Calculated properties

| crystal | symmetry | system | functional | remark | result |
|---|---|---|---|---|---|
| Al₂NbO₈Ta | Cm | neutral oxygen vacancy (V_O) (site 8 of 8), relative to the pure elements, supercell of 36 atoms | LDA | doubtful: it includes the strain energy of another functional's geometry | formation enthalpy 7.15 eV |
| Si3C2Ge | I-4m2 | Al substituting for Si (next to 4 C), 1 in 15 | PBE | - | lattice parameter a 3.282 Å; c 15.01 Å; average nearest-neighbor distance at the 4-coordinate dopant site 2.058 Å; ΔV_atom/V_atom 0.800 % |
| S₇SeSn₄ | P3m1 | 2D sheet, 1L | HSE06@PBE | - | calculated smallest direct gap 2.153 eV |
| I₅La₃Si | P1̄ | - | PBEsol+D3 | doubtful: it includes the strain energy of another functional's geometry | ΔHf -1.55 eV/atom |